formula; space group; system; functional; remark; top optical phonon [cm-1]
In5NP3As; Imm2, No. 44; uniaxial strain ε = -3% along [100]; DFT-PBEsol; without LO-TO splitting; 412
Mg4RhAu; P4/mmm; -; PET-OMAD-S (machine-learned potential); without LO-TO splitting; 338
MgLaPt2P2; P-3m1; on the lattice of MgLaNi2P2; HSEsol; without LO-TO splitting; 391
NbPd2; Immm; -3% biaxial strain in the (100) plane; DFT-PBEsol; without LO-TO splitting; 227
Y4AsP2Se; P2/m, No. 10; (001)-plane biaxial strain: +1.5%, cell clamped out of plane; PET-OMat-S (machine-learned potential); without LO-TO splitting; 283
AlV6Ge; Amm2, No. 38; -; PET-OMat-S (machine-learned potential); without LO-TO splitting; 391
PbMo3; Pm-3n, No. 223; -; DFT-r2SCAN; without LO-TO splitting; 213
Sr4Te3; R-3m, No. 166; uniaxial strain ε = +2% along [11-20]; DFT-r2SCAN; without LO-TO splitting; 149
CaRbH2F; P4/mmm, No. 123; -; DFT (LDA); without LO-TO splitting; 1229
ZrScF6; Fm-3m, No. 225; -; SevenNet-0 (machine-learned potential); without LO-TO splitting; 457
PbCu2SeTe2; Cmc21, No. 36; -; PET-OMat-S (machine-learned potential); without LO-TO splitting; 193
VTaNb2C2; Cm, No. 8; -; PET-OMat-S (machine-learned potential); without LO-TO splitting; 695